gaseous AsI, name: arsenic monoiodide
functional: ωB97M-V without VV10//ωB97X-D3(BJ)
remark: not checked against measurements
orientationally averaged static electronic polarizability: 10.0 Å^3